| formula | case | theory | remark | core-level N 1s binding energy (from the vacuum level of the adsorbate-free surface, calibrated to one measured line) [eV] |
|---|---|---|---|---|
| H-terminated Si(100)-(2×1) (one H per dimer atom) | N atom (in C4H12N2Sb; bonded to 2 C and Sb; one of 2 alike) of the adsorbed product of the step Si-H* + Sb(NMe2)3 → Si-Sb(NMe2)2* + HNMe2, coverage = 0.85/nm2 | r2SCAN ΔSCF on r2SCAN+rVV10 geometries | its lab check passed, but had no case like this; the product may have lower forms; less sure, as electrons probably drifted into a level that the hole pulls down | 402.41 |